DFT results

CrF4 (C2/c)
functional: HSE06 hybrid DFT
largest sphere-integrated Cr moment magnitude: 1.56 Bohr magnetons